Calculated properties

optB88-vdW predicts that V_Se^0 (site 9 of 9) in Hf4SnSe9Te in Cm, #8 (30-site supercell, all Δμ = 0 relative to the elemental phases) (remark: doubtful: it includes the strain energy of another functional's geometry) has a formation energy of 2.79 eV.
r2SCAN meta-GGA gives Cu_i^0 in W2TiMoTe8 in Pmm2, #25 (24-site supercell, all Δμ = 0 relative to the elemental phases) (remark: doubtful: it includes the strain energy of another functional's geometry) a formation energy of 1.25 eV.
r2SCAN meta-GGA predicts that B_P^0 (next to 2 B) in Ga3BNP3 in Amm2, #38 (32-site supercell, all Δμ = 0 relative to the elemental phases) has a formation energy of 3.37 eV.
HSE06 hybrid DFT predicts that Y_Fe^0 in Y2Fe3Al in P6_3/mmc, #194 (36-site supercell, all Δμ = 0 relative to the elemental phases) (remark: doubtful: it includes the strain energy of another functional's geometry) has a formation energy of 2.47 eV.
PET-OMAD-S (machine-learned potential) gives Zr_Hf^0 (site 1 of 3) in HfZrCN in P3m1, #156 (36-site supercell, all Δμ = 0 relative to the elemental phases) a formation energy of 0.06 eV.
PET-OMat-S (machine-learned potential) predicts that V_Ge^0 (site 1 of 3) in La2Ir3ZnGe4 in C222, #21 (30-site supercell, all Δμ = 0 relative to the elemental phases) has a formation energy of 1.80 eV.
BEEF-vdW predicts that V_Au^0 in AuCu in Pmma, #51 (32-atom simulation cell, Cu-rich chemical potentials) (remark: doubtful: it includes the strain energy of another functional's geometry) has a formation energy of 0.61 eV.
r2SCAN meta-GGA gives V_Lu^0 (4-fold site) in Lu5Ga3O in Fmmm, #69 (36-site supercell, all Δμ = 0 relative to the elemental phases) a formation energy of 2.61 eV.
r2SCAN meta-GGA predicts that V_Cd^0 (site 2 of 3) in PbCd5Se6 in R3, #146 (24-site supercell, all Δμ = 0 relative to the elemental phases) has a formation energy of 2.26 eV.
PET-OMAD-S (machine-learned potential) predicts that V_Ta^0 (9-fold site) in Ta5B2P in Fmmm, #69 (32-site supercell, all Δμ = 0 relative to the elemental phases) has a formation energy of 3.71 eV.
r2SCAN meta-GGA predicts that a neutral Zr vacancy (site 1 of 3) in Zr5TaZn4 in P4/mmm (40-atom cell, from the pure elements) has a formation energy of 2.32 eV.
r2SCAN meta-GGA predicts that Kr_i^0 in CsCdTlCl6 in P312, #149 (27-site supercell, all Δμ = 0 relative to the elemental phases) has a formation energy of 0.37 eV.